Computed values

orthorhombic CdHgPCl (space group Pmm2, No. 25), +2.4% (010) biaxial strain, out-of-plane dimension fixed | DFT (PBE) (remark: without LO-TO splitting) | highest Γ-point phonon frequency 359 1/cm